First-principles data

Task: estimate the r2SCAN+SOC result for Zr7TaC4 (zirconium tantalum carbide) (No. 156).
Answer: density of electronic states g(E) within roughly 0.4 eV on either side of the Fermi level 0.740 states/eV per atom

Task: estimate the OFR2 result for a neutral Ir_Ca center (8-fold site) in Ca2Ir2GaSi (calcium iridium gallium silicide) (No. 99) (24-atom host supercell).
Answer: density of electronic states g(E) within roughly 0.4 eV on either side of the Fermi level 0.377 states/eV per atom